DFT results

| Compound | Symmetry | Functional | Result |
|---|---|---|---|
| MgCe2Rb2Se6 | C2/m, #12 | r2SCAN+rVV10 | average atomic basin volume of rubidium from Bader analysis 29.4 Å³; average atomic basin volume of cerium from Bader analysis 19.4 Å³; average atomic basin volume of magnesium from Bader analysis 6.5 Å³; average atomic basin volume of selenium from Bader analysis 39.4 Å³ |
| NbBi2AgO6 | P2_1/c, #14 | r2SCAN meta-GGA | average atomic basin volume of silver from Bader analysis 19.7 Å³; average atomic basin volume of bismuth from Bader analysis 18.4 Å³; average atomic basin volume of niobium from Bader analysis 9.0 Å³; average atomic basin volume of oxygen from Bader analysis 13.6 Å³ |
| CuGd2O4 | I4/mmm, #139 | r2SCAN meta-GGA | average atomic basin volume of gadolinium from Bader analysis 14.0 Å³; average atomic basin volume of copper from Bader analysis 11.7 Å³; average atomic basin volume of oxygen from Bader analysis 12.4 Å³ |
| ZnIr5V4 | P4/mmm, #123 | r2SCAN meta-GGA | average atomic basin volume of vanadium from Bader analysis 8.9 Å³; average atomic basin volume of iridium from Bader analysis 18.3 Å³; average atomic basin volume of zinc from Bader analysis 10.3 Å³ |
| Pt9PdMg2 | P4/mmm, #123 | r2SCAN meta-GGA | average atomic basin volume of magnesium from Bader analysis 4.9 Å³; average atomic basin volume of palladium from Bader analysis 13.6 Å³; average atomic basin volume of platinum from Bader analysis 17.6 Å³ |
| Tl5BrCl4 | R-3m | r2SCAN+rVV10 | average atomic basin volume of thallium from Bader analysis 32.2 Å³; average atomic basin volume of bromine from Bader analysis 38.5 Å³; average atomic basin volume of chlorine from Bader analysis 32.3 Å³ |
| Pd2TiMgSb2 | I-42d, #122 | r2SCAN meta-GGA | average atomic basin volume of magnesium from Bader analysis 6.2 Å³; average atomic basin volume of titanium from Bader analysis 11.6 Å³; average atomic basin volume of palladium from Bader analysis 23.3 Å³; average atomic basin volume of antimony from Bader analysis 28.3 Å³ |
| RbCuSb2Se4·H2O | Pnma, #62 | r2SCAN meta-GGA | average atomic basin volume of rubidium from Bader analysis 27.9 Å³; average atomic basin volume of copper from Bader analysis 14.8 Å³; average atomic basin volume of antimony from Bader analysis 23.8 Å³; average atomic basin volume of oxygen from Bader analysis 20.6 Å³; average atomic basin volume of hydrogen from Bader analysis 2.7 Å³; average atomic basin volume of selenium from Bader analysis 31.8 Å³ |